Computed values

* gas-phase dissociative electron attachment e⁻ + SiH(OMe)3 → Si(OMe)3⁻ + H: r²SCAN-D4//ωB97X-D3(BJ) (remark: not checked against measurements) thermodynamic energy threshold E_thr at 0 K 2.67 eV